{"compound": "Si3SbAs2", "space_group": "C2/m, #12", "method": "r²SCAN+D4", "crystal density [g/cm^3]": 3.93, "formation energy ΔEcp relative to the most competing phases [meV/atom]": 60}
{"compound": "Ta6In3C4", "space_group": "P-6m2", "method": "r2SCAN", "crystal density [g/cm^3]": 12.75, "formation energy ΔEcp relative to the most competing phases [meV/atom]": 29, "cohesive energy (E_coh) [eV atom⁻¹]": 7.09, "DOS at EF [per eV per atom]": 0.32}
{"compound": "monoclinic lanthanum tantalate", "method": "r2SCAN", "crystal density [g/cm^3]": 7.78, "formation energy ΔEcp relative to the most competing phases [meV/atom]": -56, "cohesive energy (E_coh) [eV atom⁻¹]": 7.37}
{"compound": "Cs6O3Te2", "space_group": "Pm-3m", "method": "r²SCAN+rVV10", "crystal density [g/cm^3]": 4.68, "formation energy ΔEcp relative to the most competing phases [meV/atom]": -27, "cohesive energy (E_coh) [eV atom⁻¹]": 3.12}